Computed values

a-W0.74N0.26 by DFT (r2SCAN) (remark: a learned potential made the glass) -> density 16.56 g/cm³, mean coordination 10.3, mean bond length 2.701 Å, formation energy 0.148 eV/atom
amorphous Hf65Y35 oxynitride with 42% N by r²SCAN+rVV10 (remark: a learned potential made the glass) -> density 8.194 g/cm³, Young's modulus 130 GPa, mean coordination of the cations 5.80, mean bond length 2.195 Å, formation energy -2.88 eV/atom
amorphous Si29As27Ge9Se35 by r²SCAN+rVV10 (remark: a learned potential made the glass) -> density 3.830 g/cm³, Young's modulus 27.7 GPa, mean coordination 3.01, mean bond length 2.380 Å, formation energy -0.137 eV/atom
amorphous Nb25Ge13Bi5Te57 oxide by r²SCAN+rVV10 (remark: a learned potential made the glass) -> density 5.308 g/cm³, Young's modulus 56.6 GPa, mean coordination of the cations 4.62, mean bond length 1.968 Å, formation energy -1.68 eV/atom